First-principles data

crystal	case	theory	remark	permittivity between fields of ±1 MV/cm (normal to the film)	polarization induced by 1 MV/cm (normal to the film, in the stiffer sense) [μC/cm²]	energy density stored at 1 MV/cm (normal to the film, in the stiffer sense) [J/cm³]
TiO2:Ga (rutile, 2 Ga_Ti + 1 V_O in 8 f.u.)	lowest-energy configuration found, (001) film under +2% biaxial strain, space group P1, ideal rutile axes with a ≤ b, single domain, constant strain, 0 K	DFT (LDA)	the same calculation in r2SCAN+rVV10 missed its lab check; the cell is polar, so this may be a frozen ferroelectric's response; undoped rutile TiO2 comes out much too soft	52.7	4.57	2.28